{"formula": "K2La4Ti4O15", "sg": "P4/mmm", "xc": "r²SCAN", "net spin moment [μ_B/atom]": 0.00}
{"formula": "GdTaIr6", "sg": "Fm-3m, #225", "xc": "GGA-PBE", "net spin moment [μ_B/atom]": 0.86}
{"formula": "Zn3S2F2", "sg": "I-4m2, #119", "xc": "r²SCAN", "net spin moment [μ_B/atom]": 0.00}
{"formula": "defect chalcopyrite HgAl2Te4", "xc": "HSE06+D3", "net spin moment [μ_B/atom]": 0.00}
{"formula": "PbHg(BO3)2", "sg": "R-3, #148", "xc": "r2SCAN+rVV10", "net spin moment [μ_B/atom]": 0.00}
{"formula": "LaAl2 (lanthanum dialuminide)", "sg": "I41/amd, #141", "xc": "r²SCAN", "net spin moment [μ_B/atom]": 0.00}
{"formula": "LaPdSb2", "sg": "P4/nmm, #129", "xc": "r²SCAN", "net spin moment [μ_B/atom]": 0.00}
{"formula": "hexagonal gallium(II) telluride", "xc": "r2SCAN+rVV10", "net spin moment [μ_B/atom]": 0.00}